First-principles data

NiAs-type PtSn in P63/mmc by LAK -> density of states within about 0.2 eV of the Fermi level 0.351 states/eV per atom, mean Fermi velocity 10.73 10⁵ m/s